DFT results

tetragonal LaFe9Si4 (I4/mcm) was studied in DFT (r2SCAN), where its cell volume per atom equals 13.5 Å3/atom.
Within DFT (r2SCAN), AlMo2O6 (P42/mnm) (no spin) is found to have a cell volume per atom of 10.2 Å3/atom.
Within DFT (r2SCAN), tetragonal Hf4TiC5 (I4/m) is found to have a cell volume per atom of 12.1 Å3/atom.
Within DFT (r2SCAN), orthorhombic CaCoRu2B2 (Cmmm) is found to have a cell volume per atom of 12.6 Å3/atom.
Within DFT (r2SCAN), tetragonal Fe3Co (P4/mmm) is found to have a cell volume per atom of 11.5 Å3/atom.
Within r²SCAN+rVV10, orthorhombic EuPdHg2 (Cmcm) is found to have a cell volume per atom of 22.5 Å3/atom.
cubic Ca6VO8 (Fm-3m) was studied in hybrid DFT (HSE06), where its cell volume per atom equals 13.8 Å3/atom.
Within r²SCAN+U, monoclinic ScV2O6 (Cm) is found to have a cell volume per atom of 11.2 Å3/atom.